Computed values

MoTiHf₆C₆N₂ (Imm2, orthorhombic) / TPSS / electronic DOS in a window of about ±0.4 eV centered on the Fermi energy 0.300 states/eV per atom
Mg₂BaLi₂Si₂(101̄0) surface (R3̄m, rhombohedral), 5.2 Å film / DFT-PBEsol / WF 2.75 eV